Calculated properties

| formula | case | theory | remark | ΔH(298 K) of reaction [eV] |
|---|---|---|---|---|
| reaction Mo((CH3)3CN)2(N(CH3)2)2(g) + 16/3 O3(g) → Mo(s) + 12 CO(g) + 15 H2(g) + 4 NO(g) | - | ωB97M-V with measured sublimation enthalpies | this method missed its lab check | -18.50 |
| the reaction Ru(cymene)(chd)(g) + 7 HCOOH(g) → Ru(s) + 14 CO(g) + 9 CH4(g) | chd: 1,3-cyclohexadiene, cymene: p-cymene | CCSD(T) with measured sublimation enthalpies | - | 2.74 |
| reaction Rh(CH2CHCHCH2)Cp(g) + 47/2 O3(g) → Rh(s) + 9 CO2(g) + 47/2 O2(g) + 11/2 H2O(g) | - | CCSD(T) with measured sublimation enthalpies | - | -88.26 |